DFT results

HSE06 run on tetragonal InAlSe2 in I4/mcm, No. 140, (1 0 0) surface, 12.2 Å film (remark: doubtful: it includes the strain energy of another functional's geometry) finished: surface energy γ = 0.10 J/m2